Simulation summary

Mg2Zn2TeSe3 [Fmm2, orthorhombic] by PBE => calculated minimum direct band gap 1.530 eV
TiSiC2 [R3m], -2% biaxial strain in the (0001) plane by PBEsol => a 3.106 Å, c-axis lattice parameter 16.16 Å, ρ_calc 3.688 g/cc, mean distance to the closest neighbouring atom 1.912 Å, shortest Ti–neighbor distance in the first coordination shell 1.974 Å, longest Ti–X distance (X = first-shell neighbor) 2.074 Å